Computed values

Calculations on Sr<sub>3</sub>In<sub>4</sub>Pb [Cmcm] with r²SCAN yield a plasma frequency ω<sub>p</sub> of 1.79 eV, an rms electron group velocity at E<sub>F</sub> of 4.75 ×10⁵ m/s, a λ × ρ<sub>0</sub> of 79.8 ×10⁻¹⁶ Ω m², a min. plasma freq. of 1.32 eV, a largest intraband plasma frequency of 2.31 eV and an electrical resistivity times electron mean free path (ρ·λ) for transport along the best axis of 53.2 ×10⁻¹⁶ Ω m². Calculations on La<sub>4</sub>Ir<sub>2</sub>Sn [Cmcm] with r²SCAN yield a plasma frequency ω<sub>p</sub> of 1.89 eV, an rms electron group velocity at E<sub>F</sub> of 2.25 ×10⁵ m/s, a λ × ρ<sub>0</sub> of 36.2 ×10⁻¹⁶ Ω m², a min. plasma freq. of 1.59 eV, a largest intraband plasma frequency of 2.21 eV and an electrical resistivity times electron mean free path (ρ·λ) for transport along the best axis of 27.4 ×10⁻¹⁶ Ω m². Calculations on Zr<sub>4</sub>NbZn<sub>3</sub> [P4/mmm] with r²SCAN yield a plasma frequency ω<sub>p</sub> of 3.70 eV, an rms electron group velocity at E<sub>F</sub> of 3.60 ×10⁵ m/s, a λ × ρ<sub>0</sub> of 13.8 ×10⁻¹⁶ Ω m², a min. plasma freq. of 2.27 eV, a largest intraband plasma frequency of 4.24 eV and an electrical resistivity times electron mean free path (ρ·λ) for transport along the best axis of 10.8 ×10⁻¹⁶ Ω m². Calculations on SrCu5Si2 [Immm] with r²SCAN yield a plasma frequency ω<sub>p</sub> of 5.49 eV, an rms electron group velocity at E<sub>F</sub> of 7.05 ×10⁵ m/s, a λ × ρ<sub>0</sub> of 11.9 ×10⁻¹⁶ Ω m², a min. plasma freq. of 4.62 eV, a largest intraband plasma frequency of 5.94 eV and an electrical resistivity times electron mean free path (ρ·λ) for transport along the best axis of 10.4 ×10⁻¹⁶ Ω m². With r²SCAN, we obtain for Hg₃RuF₆ [P3̄1m] a plasma frequency ω<sub>p</sub> of 4.23 eV, an rms electron group velocity at E<sub>F</sub> of 7.60 ×10⁵ m/s, a λ × ρ<sub>0</sub> of 25.7 ×10⁻¹⁶ Ω m², a min. plasma freq. of 0.11 eV, a largest intraband plasma frequency of 5.18 eV and an electrical resistivity times electron mean free path (ρ·λ) for transport along the best axis of 17.1 ×10⁻¹⁶ Ω m². Calculations on RhIrCuSi [F-43m] with r²SCAN yield a plasma frequency ω<sub>p</sub> of 5.89 eV, an rms electron group velocity at E<sub>F</sub> of 7.45 ×10⁵ m/s and a λ × ρ<sub>0</sub> of 11.1 ×10⁻¹⁶ Ω m². With r²SCAN, we obtain for Sr<sub>2</sub>PdAu<sub>4</sub>Ge<sub>3</sub> [P-4m2] a plasma frequency ω<sub>p</sub> of 4.47 eV, an rms electron group velocity at E<sub>F</sub> of 6.23 ×10⁵ m/s, a λ × ρ<sub>0</sub> of 16.0 ×10⁻¹⁶ Ω m², a min. plasma freq. of 3.13 eV, a largest intraband plasma frequency of 5.01 eV and an electrical resistivity times electron mean free path (ρ·λ) for transport along the best axis of 12.9 ×10⁻¹⁶ Ω m². Calculations on BaLa<sub>5</sub>S<sub>8</sub> [I-4] with r²SCAN yield a plasma frequency ω<sub>p</sub> of 1.43 eV, an rms electron group velocity at E<sub>F</sub> of 1.66 ×10⁵ m/s, a λ × ρ<sub>0</sub> of 41.7 ×10⁻¹⁶ Ω m², a min. plasma freq. of 1.36 eV, a largest intraband plasma frequency of 1.55 eV and an electrical resistivity times electron mean free path (ρ·λ) for transport along the best axis of 37.3 ×10⁻¹⁶ Ω m². Calculations on Mo<sub>2</sub>AsS<sub>2</sub> [P2<sub>1</sub>/m] with r²SCAN yield a plasma frequency ω<sub>p</sub> of 2.64 eV, an rms electron group velocity at E<sub>F</sub> of 3.77 ×10⁵ m/s, a λ × ρ<sub>0</sub> of 29.1 ×10⁻¹⁶ Ω m², a min. plasma freq. of 1.22 eV, a largest intraband plasma frequency of 3.44 eV and an electrical resistivity times electron mean free path (ρ·λ) for transport along the best axis of 18.3 ×10⁻¹⁶ Ω m². With r²SCAN, we obtain for Au4GaGe [P4/mmm] a plasma frequency ω<sub>p</sub> of 7.64 eV, an rms electron group velocity at E<sub>F</sub> of 10.9 ×10⁵ m/s, a λ × ρ<sub>0</sub> of 9.49 ×10⁻¹⁶ Ω m², a min. plasma freq. of 7.56 eV, a largest intraband plasma frequency of 7.68 eV and an electrical resistivity times electron mean free path (ρ·λ) for transport along the best axis of 9.40 ×10⁻¹⁶ Ω m². Calculations on Sr<sub>3</sub>Ag<sub>4</sub>In<sub>7</sub> [C2/m] with r²SCAN yield a plasma frequency ω<sub>p</sub> of 3.80 eV, an rms electron group velocity at E<sub>F</sub> of 5.62 ×10⁵ m/s, a λ × ρ<sub>0</sub> of 21.2 ×10⁻¹⁶ Ω m², a min. plasma freq. of 3.13 eV, a largest intraband plasma frequency of 4.54 eV and an electrical resistivity times electron mean free path (ρ·λ) for transport along the best axis of 15.0 ×10⁻¹⁶ Ω m². Calculations on Y<sub>11</sub>Cu<sub>4</sub>Zn<sub>9</sub> [Cmmm] with r²SCAN yield a plasma frequency ω<sub>p</sub> of 2.67 eV, an rms electron group velocity at E<sub>F</sub> of 2.91 ×10⁵ m/s, a λ × ρ<sub>0</sub> of 22.1 ×10⁻¹⁶ Ω m², a min. plasma freq. of 1.39 eV, a largest intraband plasma frequency of 4.00 eV and an electrical resistivity times electron mean free path (ρ·λ) for transport along the best axis of 10.7 ×10⁻¹⁶ Ω m².